First-principles data

| Compound | System | Theory | Remark | Result |
|---|---|---|---|---|
| HfO2/SiO2/strained-Si0.75Ge0.25(001) stack (Si in-plane lattice parameter) | Si vacancy with added 3 H (charge 0; spin moment 1 μB; 2.9 Å into the Si0.75Ge0.25 from the Si0.75Ge0.25/SiO2 interface at the channel's upper face; nearest its centre are H at 1.0 Å, H at 1.2 Å and H at 1.2 Å) in a stack | PBEsol on HSE06 geometries | atoms' shifts narrowly missed their lab check; one small model of the interface; the alloy is an ordered stand-in | initial-state Si 2p binding-energy shift caused by the defect (one atom 2.5 Å from the defect's centre, the lower in value of 2 sorts there) -0.32 eV; initial-state Si 2p binding-energy shift caused by the defect (one atom 2.5 Å from the defect's centre, the higher in value of 2 sorts there) -0.23 eV; initial-state Si 2p binding-energy shift caused by the defect (one atom 2.6 Å from the defect's centre) -0.14 eV; initial-state Si 2p binding-energy shift caused by the defect (one atom 2.7 Å from the defect's centre) -0.30 eV; initial-state Si 2p binding-energy shift caused by the defect (mean over 2 atoms 3.8 Å from the defect's centre) 0.01 eV; initial-state Ge 2p binding-energy shift caused by the defect (one atom 3.8 Å from the defect's centre) -0.01 eV |
| SiO2/4H-SiC(1-100) | C vacancy (charge 0; 3.7 Å into the 4H-SiC from the interface; nearest its centre are Si at 1.8 Å, Si at 1.9 Å and Si at 1.9 Å) in a stack | PBEsol on HSE06 geometries | atoms' shifts narrowly missed their lab check; one small model of the interface | initial-state Si 2p binding-energy shift caused by the defect (one atom 1.8 Å from the defect's centre) 0.40 eV; initial-state Si 2p binding-energy shift caused by the defect (mean over 2 atoms 1.9 Å from the defect's centre) 0.17 eV; initial-state Si 2p binding-energy shift caused by the defect (one atom 2.0 Å from the defect's centre) 0.00 eV; initial-state C 1s binding-energy shift caused by the defect (mean over 3 atoms 2.9 Å from the defect's centre) 0.45 eV; initial-state C 1s binding-energy shift caused by the defect (one atom 3.0 Å from the defect's centre) 0.38 eV; initial-state C 1s binding-energy shift caused by the defect (mean over 4 atoms 3.1 Å from the defect's centre) 0.01 eV |
| Si(001)–Si3N4 interface | interstitial H (charge +1; 2.2 Å into the Si from the interface; nearest its centre are H at 0.0 Å, Si at 1.6 Å and Si at 1.8 Å) in a stack | PBEsol on HSE06 geometries | atoms' shifts narrowly missed their lab check; one small model of the interface | initial-state Si 2p binding-energy shift caused by the defect (one atom 1.6 Å from the defect's centre) 0.79 eV; initial-state Si 2p binding-energy shift caused by the defect (one atom 1.8 Å from the defect's centre) 0.86 eV; initial-state Si 2p binding-energy shift caused by the defect (one atom 2.6 Å from the defect's centre) 0.48 eV; initial-state N 1s binding-energy shift caused by the defect (one atom 2.9 Å from the defect's centre) 0.64 eV; initial-state Si 2p binding-energy shift caused by the defect (one atom 3.0 Å from the defect's centre) 0.32 eV; initial-state Si 2p binding-energy shift caused by the defect (one atom 3.2 Å from the defect's centre, the 3rd highest in value of 3 sorts there) 0.26 eV |
| SiO2/Si3N4 interface | regular Si atom (as a self-trapping site) (charge -2; 1.0 Å into the amorphous Si3N4 from the interface; nearest its centre are Si at 0.0 Å, O at 1.6 Å and O at 1.6 Å) in a stack | PBEsol on HSE06 geometries | atoms' shifts narrowly missed their lab check; one small model of the interface; a lower structure may be missing | initial-state Si 2p binding-energy shift caused by the defect (one atom 0.0 Å from the defect's centre) -1.15 eV; initial-state O 1s binding-energy shift caused by the defect (one atom 1.6 Å from the defect's centre, the lower in value of 2 sorts there) -1.64 eV; initial-state O 1s binding-energy shift caused by the defect (mean over 2 atoms 1.6 Å from the defect's centre, the higher in value of 2 sorts there) -1.12 eV; initial-state N 1s binding-energy shift caused by the defect (one atom 1.7 Å from the defect's centre) -1.03 eV; initial-state Si 2p binding-energy shift caused by the defect (one atom 2.9 Å from the defect's centre, the lower in value of 2 sorts there) -1.06 eV; initial-state Si 2p binding-energy shift caused by the defect (one atom 2.9 Å from the defect's centre, the higher in value of 2 sorts there) -0.92 eV |
| pseudomorphic Si0.5Ge0.5 on Si(001) | Si vacancy (charge -2; 2.1 Å into the Si0.5Ge0.5 from the interface; nearest its centre are Si at 1.1 Å, Si at 2.1 Å and Ge at 2.1 Å) in a stack | PBEsol on HSE06 geometries | atoms' shifts narrowly missed their lab check; one small model of the interface | initial-state Si 2p binding-energy shift caused by the defect (one atom 1.1 Å from the defect's centre) 0.41 eV; initial-state Si 2p binding-energy shift caused by the defect (one atom 2.1 Å from the defect's centre) -0.41 eV; initial-state Ge 2p binding-energy shift caused by the defect (one atom 2.1 Å from the defect's centre) -0.57 eV; initial-state Ge 2p binding-energy shift caused by the defect (one atom 2.2 Å from the defect's centre) -0.64 eV; initial-state Si 2p binding-energy shift caused by the defect (one atom 3.5 Å from the defect's centre) -0.37 eV; initial-state Ge 2p binding-energy shift caused by the defect (one atom 3.5 Å from the defect's centre) -0.59 eV |
| nitrided Si(001)/SiO2 stack | Si dangling bond (backed by three Si) with added Cl (charge 0; 0.4 Å into the Si from the interface; nearest its centre are Cl at 1.0 Å, Si at 1.0 Å and Si at 2.8 Å) in a stack | PBEsol on HSE06 geometries | atoms' shifts narrowly missed their lab check; one small model of the interface | initial-state Si 2p binding-energy shift caused by the defect (one atom 1.0 Å from the defect's centre) 0.71 eV; initial-state Si 2p binding-energy shift caused by the defect (one atom 2.8 Å from the defect's centre) -0.07 eV; initial-state Si 2p binding-energy shift caused by the defect (one atom 2.9 Å from the defect's centre) -0.03 eV; initial-state Si 2p binding-energy shift caused by the defect (one atom 3.0 Å from the defect's centre) 0.09 eV; initial-state O 1s binding-energy shift caused by the defect (one atom 3.4 Å from the defect's centre) -0.01 eV; initial-state O 1s binding-energy shift caused by the defect (one atom 3.5 Å from the defect's centre, the lower in value of 2 sorts there) -0.12 eV |
| amorphous SiO2 on an amorphous InGaZnO4 substrate | O vacancy with 2 N in place of 2 O beside it (charge +2; 1.1 Å into the amorphous InGaZnO4 from the interface; nearest its centre are In at 1.8 Å, N at 2.4 Å and N at 2.4 Å) in a stack | PBEsol on HSE06 geometries | atoms' shifts narrowly missed their lab check; one small model of the interface; includes a wider rearrangement of the stack; an unsure alignment | initial-state Si 2p binding-energy shift caused by the defect (one atom 3.9 Å from the defect's centre) 0.27 eV; initial-state O 1s binding-energy shift caused by the defect (one atom 4.0 Å from the defect's centre) -0.49 eV; initial-state In 3d binding-energy shift caused by the defect (one atom 4.1 Å from the defect's centre) -0.16 eV; initial-state O 1s binding-energy shift caused by the defect (one atom 4.5 Å from the defect's centre) 0.62 eV; initial-state O 1s binding-energy shift caused by the defect (one atom 4.8 Å from the defect's centre) -0.29 eV; initial-state O 1s binding-energy shift caused by the defect (one atom 4.9 Å from the defect's centre) 0.02 eV |
| SiO2 on Si0.5Ge0.5(001) biaxially strained to the Si lattice constant | interstitial H (charge -1; 7.9 Å into the Si0.5Ge0.5 from the interface; nearest its centre are H at 0.0 Å, Si at 1.6 Å and Si at 2.4 Å) in a stack | PBEsol on HSE06 geometries | atoms' shifts narrowly missed their lab check; one small model of the interface; the alloy is an ordered stand-in | initial-state Si 2p binding-energy shift caused by the defect (one atom 1.6 Å from the defect's centre) -0.47 eV; initial-state Si 2p binding-energy shift caused by the defect (one atom 2.4 Å from the defect's centre) -0.30 eV; initial-state Ge 2p binding-energy shift caused by the defect (one atom 2.5 Å from the defect's centre) -0.30 eV; initial-state Ge 2p binding-energy shift caused by the defect (one atom 2.6 Å from the defect's centre) -0.31 eV; initial-state Si 2p binding-energy shift caused by the defect (one atom 2.6 Å from the defect's centre) -0.43 eV; initial-state Ge 2p binding-energy shift caused by the defect (one atom 2.7 Å from the defect's centre) -0.36 eV |